Simulation summary

compound  system  functional  remark  ΔBE(Hf 4f7/2) vs. the substrate peak [eV]  initial-state contribution to the substrate-referenced hafnium 4f7/2 binding-energy shift [eV]  final-state term of ΔEB(Hf 4f7/2) relative to the substrate peak [eV]
clean monoclinic HfO₂(001) slab  surface Hf atom (bonded to 6 O, and to O of the adsorbate; 1.2 Å below the adsorbate-free surface's top heavy atom) beside intact adsorbed acetic acid, surface coverage 0.95 nm⁻²  r²SCAN ΔSCF on r²SCAN+rVV10 geometries  its lab check passed, but had no case like this; the surface is metastable, as it has a lower form; at best metastable, as a reacted form is lower; a bond of the surface opens; less sure for a transition metal in a compound  0.11  -0.06  0.17